DFT results

Formula & Symmetry & System & Theory & Remark & Result \\
\hline
AgZnPO4 & I-4 & +1.6% biaxial strain in the (001) plane & PBEsol+U & - & lowest zone-center optical phonon frequency (negative if imaginary) 67.63 cm⁻¹; direction-averaged optical dielectric constant 3.162; static refractive index n(0) averaged over directions 1.778; double refraction (n_e − n_o) -0.024 \\
LaBiO3 & #148 & - & LAK & - & computed E_gap 3.3 eV \\
TiIrNiZn & I-4m2 & - & PBEsol & without LO-TO splitting & maximum zone-center phonon frequency (no LO-TO splitting) 282 cm⁻¹ \\
KTlSi & #187 & - & HSE06 & doubtful: it includes the strain energy of another functional's geometry & E_form 0.1 eV per atom \\
Zn5STe4 & #160 & [11-20]–[0001] shear strain: +3.38% & r2SCAN & - & lowest zone-center optical phonon frequency (negative if imaginary) 30.87 cm⁻¹ \\
CaZnSiTe4 & #82 & - & HSE06 & doubtful: it includes the strain energy of another functional's geometry & ΔH_mix relative to Ca2SiTe4 (I-42m) and Zn2SiTe4 (I-42m) -7.825 meV/atom \\
BaCuYSe3 & #11 & - & vdW-DF3-opt1 & - & computed E_gap 0.6 eV \\
BaIr2B2 & #70 & - & LDA & - & E_form -0.5 eV per atom \\
CaLa2Zn & #123 & - & PBEsol & doubtful & Fermi velocity averaged over the Fermi surface 2.453 10⁵ m/s \\
Mo2RhAl & P4/mmm & - & PBEsol & without LO-TO splitting & maximum zone-center phonon frequency (no LO-TO splitting) 324 cm⁻¹ \\
SrCu2SiS3Se & #1 & biaxial ε_∥ = +1.6%, (001) plane & M08-HX & - & computed E_gap 5.0 eV \\
Zn3CdS4 & #215 & - & PBEsol & - & lowest zone-center optical phonon frequency (negative if imaginary) 69.08 cm⁻¹; direction-averaged optical dielectric constant 6.188; static refractive index n(0) averaged over directions 2.488; double refraction (n_e − n_o) 0.000 \\
InGaAl4P2Sb4 & #8 & - & PET-OMat-S (machine-learned potential) & without LO-TO splitting & maximum zone-center phonon frequency (no LO-TO splitting) 412 cm⁻¹ \\
CdLa2N2 & #139 & - & r2SCAN & - & E_form -1.1 eV per atom \\
Al3Ga2Sb2As3 & Cm & - & r2SCAN & - & lowest zone-center optical phonon frequency (negative if imaginary) 56.84 cm⁻¹ \\
NiPTe & #156 & - & optB88-vdW & - & computed E_gap 0.0 eV \\
Ga2AsBi & I-42d & - & r2SCAN & - & volume 27 Å3/atom \\
Cd4MgSeTe4 & #119 & - & SOGGA & - & lowest zone-center optical phonon frequency (negative if imaginary) 28.03 cm⁻¹ \\
BaSrCaWO6 & #216 & - & HSE06 & - & volume 15 Å3/atom \\
Rb2CaThS4 & P2/m & - & MACE-MPA-0 (machine-learned potential) & - & incompressibility 35 GPa \\
Ti6In2N & P-3m1 & - & PET-OMat-S (machine-learned potential) & - & E_form -0.6 eV per atom \\
Bi4O4TeSe & #65 & - & PBEsol & - & E_form -1.0 eV per atom \\
LaInSe2 & P21 & - & HSE06 & - & volume 28 Å3/atom \\
Cd3GeN & #221 & - & MS2 & - & E_form 0.5 eV per atom \\